DFT results

At the r2SCAN meta-GGA level, NiAl3 (nickel trialuminide) (#62) (cementite-type, c < a < b, (110) plane sheared toward [001], other stresses relaxed) (remark: this method missed its lab check; the crystal gives way abruptly) shows a theoretical shear strength at the first true-stress peak of 8.27 GPa.
According to harmonic transition-state theory on optB88-vdW//rev-vdW-DF2, the reaction Cu(hfac)2* → Cu(hfac)* + hfac* on Al-terminated θ-CuAl2(001) precovered with 21.9 Cu per nm² (1.83 nm² cell, hfac: hexafluoroacetylacetonate) (remark: the same calculation in rev-vdW-DF2 missed its lab check on clean surfaces' barriers; the surface itself rearranges; the layer rearranges into a lower form than its reference; it may split as it lands; counts from the reactant's rearranged layer; the layer is metastable; only an estimate, as no saddle converged; may be too fast, as any rise to the separated fragments isn't counted) has a log10(k1/s⁻¹), forward step, T = 200 °C of 6.8, a log10(k1/s⁻¹), forward step, T = 300 °C of 7.8 and a log10(k1/s⁻¹), forward step, T = 400 °C of 8.5.
According to LC-ωPBE-D3(BJ)/SMD//B3LYP-D4, OH⁻-induced cleavage of the Si-C bond of SiF3-C2H5 in water (cluster model of an as-deposited or plasma-treated low-k film) (explicit solvation by 3 further H2O, 1 mol dm⁻³ etchant, by an associative mechanism) (remark: this method missed its lab check) has a ΔG‡ at 25 °C (maximum rise in G from the reactants or any prior minimum) of 141.3 kJ mol⁻¹ and a log10(k_Eyring/s⁻¹) per bond at 25 °C with 1 mol/L etchant of -12.0.
According to r2SCAN+rVV10, the band of the Si-O stretch of OH bonded to Si and Sn (one mode per cell) at the reacting site after the step Sn-O-H* + HfCl4 → Sn-O-HfCl3* + HCl (earlier: SnCl4 binds at O-H and loses Cl as HCl, then H2O replaces the grafted group's Cl with OH, releasing HCl (three times)) on (101) surface of α-cristobalite SiO2 with 4.9 Q³ silanols/nm² (1.6 nm² supercell) (remark: not checked against measurements; the product may have lower forms; less sure, as it couples to atoms that were held) has an IR band intensity per simulation cell (electric field along the surface normal) of 13 km/mol.
According to r2SCAN+rVV10//rev-vdW-DF2, NH2/Mo5Si3(110) (Si-terminated) (remark: the same calculation in rev-vdW-DF2 missed its lab check) has a ΔEf [NH3(g)/H2(g) reference] of -1.29 eV.
At the r2SCAN+rVV10 level, the NO adsorption complex on Si0.5Ge0.5(100)-(2x1) at an chlorine coverage of one atom per dimer atom (coverage 0.82 per nm², reacted: its N on 1 Ge and 1 Si, its O on 1 Si, inserted into a surface bond, and in the surface 2 Ge-Si bonds opened) (remark: not checked against measurements; one random arrangement of the alloy; other products may be lower) shows a reactive adsorption energy from the gas (negative if exothermic) of -1.11 eV.
At the DFT-LDA level, tetragonal (P42/nmc) ZrO2 with Ho on 18.8% of the cation sites and compensating vacancies on 4.69% of the O sites (stress-free, one quasi-random Zr26Ho6O61 cell) (remark: not checked against measurements; the tetragonal cell is distorted, and is tetragonal only on average; nearer to cubic than to tetragonal) shows an average high-frequency dielectric constant ε∞ of 5.32.
According to HSE06 hybrid DFT, the O(P)–N(P) complex in 3C-gallium(III) phosphide (charge 0, spin 1/2, about Cs symmetry, nucleus: P with 4 Ga at 2.35 to 2.38 Å, 5.51 Å from the atom with the most spin) has a site spin magnetisation (Voronoi-cell integration) of 0.013 electrons, an integrated s spin density inside the atomic PAW sphere of 0.002 electrons and a p contribution to the site's PAW-sphere spin magnetisation of 0.006 electrons.
According to DD-PBE0 on HSE06 geometries, Mo(Ga) in wurtzite gallium(III) nitride (#186) (charge +1, spin 1, about C3v symmetry, nucleus: Ga with 4 N at 1.94 to 1.98 Å, 3.27 Å from the atom with the most spin, mean of 3 alike) has a CQ(⁶⁹Ga) of 10.6 MHz and a site spin magnetisation (Voronoi-cell integration) of 0.012 electrons.
According to harmonic transition-state theory on r2SCAN+rVV10//rev-vdW-DF2, the reaction Ti(N(CH3)2)4* → Ti(CH3NCH2)(N(CH3)2)3* + H* on Si-terminated C54-TiSi2(111) precovered with 8.8 Cl per nm² (1.82 nm² surface supercell) (remark: the same calculation in rev-vdW-DF2 missed its lab check on clean surfaces' barriers; the surface itself rearranges; an adsorbed state may be short-lived; only a state on top of the layer, and a chemisorbed one may have been missed; the layer has a lower arrangement that the search missed; the layer rearranges into a higher form than its reference, and a lower one may exist; may include a further rebuilding of the surface; may be too fast, as any rise to the separated fragments isn't counted) has a log10(k1/s⁻¹), forward step, T = 200 °C of -4.2, a log10(k1/s⁻¹), forward step, T = 300 °C of -1.9 and a log10(k1/s⁻¹), forward step, T = 400 °C of -0.3.
At the LC-ωPBE level, three-coordinated Si defect (2 × Si, 1 × O neighbors) near the interface of Si(001) with HfSiO4 (0.7 Å into the Si from interface 1, the upper (001) face of Si against HfSiO4, total charge 0, reaction: among the atoms of Si• + HCl, a step that breaks O-Hf and O-H and forms Si-H and Si-Cl) (remark: one path at one site in one model; not checked against measurements) shows a final-state energy relative to the isolated neutral dangling bond and gas-phase HCl of 0.06 eV.
At the rev-vdW-DF2 level, the band of the symmetric Ru-C stretch of CH3 bonded to two Ru (one mode per cell) at the reacting site after the step AlMe3 → AlMe2* + Me* on bare Ru(0001) (1.0 nm² cell) (remark: such values missed their lab check in r2SCAN+rVV10; the product may have lower forms) shows a harmonic frequency ω of 427 cm^-1.